compound, symmetry, case, method, remark, result
ZnTe (F-43m) with Br replacing 3.12% of the Te atoms (5.6×10²⁰ cm⁻³), -, "ordered neutral dopants, r2SCAN+rVV10 lattice parameters of the pristine host, spin-orbit coupling neglected", TASK on r2SCAN geometries, not checked against measurements; the Fermi level is uncertain; the sampled k-points may miss some valleys, ε_F − ε_c 0.636 eV
H₂PO₄⁻-mediated Ti–O bond scission in the TiO₂ model cluster Ti(OH)₃-OTi(OH)₃ in water, -, "pathway other than the lowest located, new ligand first coordinates at the metal center, 3 additional waters treated explicitly, 1 molar etchant", r2SCAN-D4/SMD//B3LYP-D4, "this method missed its lab check; the metal has fewer neighbors than in many solids, so may react far more easily than its film; the metal may hold too few waters; ωB97M-V's barriers on metals are below measured ones; forms with a further bridge, which can be much lower, were left out", "overall free-energy barrier ΔG‡ (25 °C, largest climb from the reactants or any earlier minimum) 59.3 kJ mol⁻¹"
"Si-O bond of Si(OH)₂-O in the Si(OH)₂O(SiH₂O)₃ ring broken by aqueous H₃PO₄ plus H₃O⁺, as a cluster model of SiO₂", -, associative route in 1 M pre-associated etchant with 3 extra explicit solvent waters, ωB97M-V/C-PCM//B3LYP-D4, this method missed its lab check, "overall free-energy barrier ΔG‡ (25 °C, largest climb from the reactants or any earlier minimum) 75.7 kJ mol⁻¹; log10 of the Eyring rate constant per bond (s⁻¹) at 25 °C and 1 M preassociated etchant -0.5"
diamond cubic Si, -, "Au-Na pair (Au_{Si}–Naᵢ), charge -1, spin 1/2, about C1 symmetry, nucleus: Si with 4 Si at 2.35 to 2.36 Å, 5.89 Å from the atom with the most spin", DD-PBE0 on HSE06 geometries, -, local spin population from Voronoi analysis 0.035 electrons
wurtzite AlN, -, "Hf-Zr pair (Hf_{Al}–Zr_{Al}), charge +1, spin 1/2, about C1 symmetry, nucleus: Zr with 4 N at 2.04 to 2.10 Å, part of the defect and with the most spin", HSE06, "hardly checked against measurements for such a metal; much of the isotropic part may be the PAW potential's error; the isotropic part is numerically unsure by about 3 MHz; the orbital term is left out, and may be large; the isotropic part lacks core polarization", ⁹¹Zr isotropic hyperfine coupling constant -15.0 MHz
unmodified (-111) face of monoclinic-phase ZrO₂, -, "etch step *OH + *OH → *O + H2O(g) (H2O forming from OH and a neighbouring OH; once the site has reacted with 2 HF), periodic surface cell, 1.33 nm² in area", rev-vdW-DF2//r2SCAN+rVV10, not checked against measurements; the initial surface may have a lower form, "reaction energy including product desorption 2.57 eV; energy change of the surface reaction up to the adsorbed products, without desorption 0.92 eV"
Be at the Σ5 symmetric tilt grain boundary on the (310) plane with [001] tilt axis in fcc Cu, -, "solute swapped for a Cu atom 2.7 Å from the plane of the boundary, one per 0.81 nm² of boundary area", r2SCAN, this method missed its lab check, segregation energy relative to a substitutional site in bulk Cu (negative = favorable segregation) -0.04 eV
hydroxylated m-HfO₂(001) slab with 7.6 bridge-bonded OH per nm² of surface, -, "O atom (bonded to N, and to Hf of the surface) of intact adsorbed N2O, coverage = 0.95/nm2", PBEsol ΔSCF on r2SCAN+rVV10 geometries, "not checked against measurements; less sure, as electrons probably drifted into a level that the hole pulls down", O 1s core-electron binding energy shift (ΔCEBE) relative to O bound to N in an isolated N₂O molecule -0.95 eV
B2 RuAl, -, S replacing Ru (S_{Ru}), RPBE, not checked against measurements, "P_min, lowest principal value of the elastic dipole tensor P_ij (P > 0 for expansion) 5.0 eV; second-largest principal component of the elastic dipole tensor (positive if the defect expands the lattice) 5.0 eV; maximum eigenvalue of the elastic dipole tensor P_ij (positive = expansive) 9.2 eV"
"Si0.5Ge0.5(100)-(2×1), with one Cl on each dimer atom", -, "etch step (*Ge)2SiCl2 + Cl2(g) → (*Ge)SiCl3 + *GeCl (Cl2 breaking the Si-Ge back bond; once the site has reacted with 1 Cl2), at the Si that starts bonded to Cl at 2.03, Cl at 2.09, Ge at 2.37 and Ge at 2.43 Å, whose 2.43 Å bond breaks, 1.22 nm² cell", HSE06-D3(BJ)//r2SCAN+rVV10, not checked against measurements; includes the strain of a crowded layer; one random arrangement of the alloy, "binding energy of the reactant to the surface (negative if bound) -0.24 eV; relative energy of the product (separated reactants = 0) -2.15 eV; ΔE_rxn (separated reactants → product, best site found) -2.49 eV"
decomposition of CH₃OH* to CH₂OH* + H* over Ru(0001) in the presence of coadsorbed cyclopentadienyl (Cp) at 1.3 nm⁻², -, slab area 1.59 × 10⁻¹⁴ cm² per cell, rev-vdW-DF2, this method missed its lab check on clean surfaces' barriers; any barrier to entering the layer is left out, energy of the activated complex relative to the reactant in the gas phase 0.01 eV
rutile TiO₂, "P4₂/mnm, no. 136", "Ni replacing Ti (Ni_{Ti}), charge -1, spin 1/2, about C2h symmetry, nucleus: Ni with 6 O at 1.91 to 2.05 Å, part of the defect and with the most spin", DD-PBE0 on HSE06 geometries, not checked against measurements, NQCC of ⁶¹Ni -34.3 MHz
amorphous InGaZnO_x (In/Ga/Zn molar ratio 1/4/1), -, "O atom (bonded to 3 Ga; 3.23 Å from the defect) at interstitial H (charge +1; as a hydroxyl; nearest metals Ga at 2.3 Å, Ga at 2.6 Å, In at 2.7 Å, Zn at 3.0 Å and Ga at 3.2 Å)", r2SCAN, such values missed their lab check; a learned potential made the glass, nuclear quadrupole coupling constant C_Q of ¹⁷O 7.17 MHz; quadrupolar asymmetry parameter η_Q 0.09
Hf(NH₃)F₂(ads) → Hf(NH₃)F(ads) + F(ads) on HfN(100) with mixed Hf/N termination, -, -, RPBE//rev-vdW-DF2, this method puts whole depositions too far uphill, energy of reaction with all species adsorbed separately 0.84 eV
4H-SiC, P63mc, "vanadium (V, which isn't a vacancy) on Si's site next to a vacancy of Si, on the hexagonal site of Si and the quasi-cubic site of Si, net spin 0 μB at charge +1 and 1 μB at charge 0, in a metastable form at charge +1", HSE06, the same atoms are lower as another defect; the spin is unsure; may be a broken-symmetry spin state; such values missed their lab check, full width at half maximum of the emission band at 0 K for electron capture at charge +1 0.36 eV
reaction TaH3Cp2(g) + 2 SiH4(g) → TaSi2(s) + 5 C2H2(g) + 11/2 H2(g), -, -, rev-vdW-DF2, "this method missed its lab check, putting depositions too far uphill", ΔE_elec of reaction 9.85 eV; Gibbs free energy of reaction at 200 °C and 1 bar partial pressure of each gas 4.07 eV; Gibbs free energy of reaction at 300 °C and 1 bar partial pressure of each gas 2.99 eV; Gibbs free energy of reaction at 400 °C and 1 bar partial pressure of each gas 1.90 eV